compound, system, theory, remark, result
Si(100)-(2×1):Cl with one Cl on each dimer atom, "etch step (*Si)2(*SiCl)GeCl + HCl(g) → (*Si)(*SiCl)GeCl2 + *SiH (HCl breaking the Ge-Si back bond; Ge in place of the reacting Si atom), 1.18 nm² cell", transition-state theory on r2SCAN+rVV10, this method missed its lab check on barriers; a lower path may exist, "base-10 logarithm of the forward rate per unoccupied site in s⁻¹, from the gas at 1 Torr, 25 °C -22.6; base-10 logarithm of the forward rate per unoccupied site in s⁻¹, from the gas at 1 Torr, 250 °C -11.7; base-10 logarithm of the forward rate per unoccupied site in s⁻¹, from the gas at 1 Torr, 600 °C -5.8; log10 of the rate constant (s⁻¹) from the adsorbed state at 25 °C -16.4; log10 of the rate constant (s⁻¹) from the adsorbed state at 250 °C -4.5"
(101) surface of α-cristobalite SiO2 with 4.9 fluorine atoms per square nanometer, "etch step (*O)2SiF2 + HCl(g) → (*O)SiClF2 + *OH (HCl breaking the Si-O back bond; once the site has reacted with 1 HF), 1.63 nm² cell", transition-state theory on HSE06-D3(BJ)//r2SCAN+rVV10 with a ωB97M-V cluster correction, r2SCAN+rVV10 missed its lab check on barriers, log10 of the forward rate per vacant site (s⁻¹) from the gas at a reactant partial pressure of 1 Torr and 25 °C -21.0; log10 of the forward rate per vacant site (s⁻¹) from the gas at a reactant partial pressure of 1 Torr and 250 °C -11.0; log10 of the forward rate per vacant site (s⁻¹) from the gas at a reactant partial pressure of 1 Torr and 600 °C -5.6; log10 of the rate constant in s⁻¹ for reaction from the adsorbed state at 25 °C -15.1; log10 of the rate constant in s⁻¹ for reaction from the adsorbed state at 250 °C -4.1
"clean Si(001)-2×1, with one Ge atom in the nearest like top site that isn't bonded to the site", "reaction Si2H6(g) → Si2H5* + H* (dissociative adsorption) at the two atoms of one dimer (bare Si and bare Si), 2.36 nm² cell", transition-state theory on rev-vdW-DF2//r2SCAN+rVV10, r2SCAN+rVV10 missed its lab check on barriers, log10 of the rate in s⁻¹ per unoccupied site for gas-phase reactant at 1 Torr crossing the barrier at 400 °C 3.1; log10 of the rate in s⁻¹ per unoccupied site for gas-phase reactant at 1 Torr crossing the barrier at 600 °C 2.7; log10 of the rate in s⁻¹ per unoccupied site for gas-phase reactant at 1 Torr crossing the barrier at 800 °C 2.5; log10 of the rate in s⁻¹ per unoccupied site for gas-phase reactant at 1 Torr crossing the barrier at 1000 °C 2.4; log10 of the rate constant in s⁻¹ from the adsorbed state at 400 °C 9.6; log10 of the rate constant in s⁻¹ from the adsorbed state at 600 °C 10.0